Calculated properties

At the r²SCAN level, an In atom (bonded to 6 O; to 5 O without the defect; 3.87 Å from the defect) at an O vacancy (charge +2; the missing O was bonded to 1 In, 2 Ga and 1 Zn; nearest metals In at 2.3 Å, Zn at 2.3 Å, Ga at 2.4 Å, Ga at 2.7 Å and Ga at 2.9 Å) in amorphous InGaZnO4 (remark: not checked against measurements; a learned potential made the glass; includes a lasting rearrangement of the glass; without the cell's charged background, about 0.2 eV higher per unit of positive charge; with the core hole its sign may differ) shows a ΔEB(In 1s, initial state) with respect to the pristine-film In average of -0.45 eV and an In 1s binding energy shift in the initial-state approximation, relative to the same atom without the defect of -0.06 eV.